Within DD-RSH-CAM, In on Al's site in GaAl3P4 in P-43m (an ordered alloy) is found to have a stable dopant charge state q (the only one) of 0.00 e.
Within DD-RSH-CAM, an indium-for-gallium substitution (InGa) in luzonite Ga0.75Al0.25As in P-43m, no. 215 (an ordered alloy) is found to have a stable dopant charge state q (the only one) of 0.00 e.
Within hybrid DFT (HSE06), Ge on Pb's site in rock-salt PbSe in Fm-3m (remark: this method missed its lab check) is found to have a stable dopant charge state q (the only one) of 0.00 e.
Within hybrid DFT (HSE06), a lanthanum-for-aluminum substitution (LaAl) in ordered AlSb0.75As0.25 in P-43m, no. 215 (an ordered alloy) is found to have a stable dopant charge state q (the only one) of 0.00 e.
A lanthanum-for-aluminum substitution (LaAl) in ordered AlSb0.125As0.875 in F-43m, no. 216 (an ordered alloy, on the 16e site with 4 As neighbours at a mean 2.48 Å) was studied in hybrid DFT (HSE06) (remark: a lower state may be missing), where its stable dopant charge state q (the only one) equals 0.00 e.
A lanthanum-for-antimony substitution (LaSb) in BiSbTe3 in P2/m, no. 10 (an ordered alloy) was studied in DD-RSH-CAM (remark: this method missed its lab check), where its stable dopant charge state q (the only one) equals 0.00 e.